DFT results

We ran HSE06 on TlRuTeO6 (P312) and found that its calculated band gap is 1.38 eV.